{"compound": "a shorted capacitor of polar (Pca21) HfO2 (001) between W(110) electrodes", "system": "8 cation planes thick, bcc W strained to fit the film, abrupt single-domain model, polarization counted from cubic fluorite, with 1/2 N added for each outermost cation at its top interface, polarized away from the top interface, planes counted from the interface that the polarization points away from", "method": "r2SCAN+rVV10", "remark": "not checked against measurements", "density of states at the Fermi level in cation plane 7 [per eV per cation]": 0.0085, "density of states at the Fermi level in cation plane 8 [per eV per cation]": 0.24}
{"compound": "gaseous SiF3(OH)", "system": "name: trifluoro(hydroxy)silane", "method": "G0W0@ωB97X-D3(BJ)//ωB97X-D3(BJ)", "binding energy of occupied level 1 (counted from the highest, with levels of like energy grouped) [eV]": 14.0, "binding energy of occupied level 2 (counted from the highest, with levels of like energy grouped) [eV]": 14.8, "binding energy of occupied level 3 (counted from the highest, with levels of like energy grouped) [eV]": 15.9, "binding energy of occupied level 4 (counted from the highest, with levels of like energy grouped) [eV]": 16.5, "binding energy of occupied level 5 (counted from the highest, with levels of like energy grouped) [eV]": 17.2, "binding energy of occupied level 6 (counted from the highest, with levels of like energy grouped) [eV]": 18.7}